Computed values

formula & space group & case & method & remark & result \\
\hline
Rb2AgSb & Cmcm & +1.6% biaxial strain in the (100) plane & HSE06@PBE & - & theoretical electronic band gap 1.75 eV \\
RuFeS$_4$ & P2/m & biaxially strained by +0.5% in the (010) plane & SevenNet-l3i5 (machine-learned potential) & - & E$_{strained}$ − E$_{unstrained}$ 0.549 meV per atom; average of the two in-plane principal stresses (tension taken as positive) 1.203 GPa \\
TiSi & Cmmm & - & MACE-MPA-0 (machine-learned potential) & - & lowest ω$_{opt}$(Γ) (< 0 if imaginary) 147.8 cm-1 \\
HgPbSb2Te5 & P3m1 & - & PW91 & doubtful: it includes the strain energy of another functional's geometry & formation energy -0.15 eV per atom \\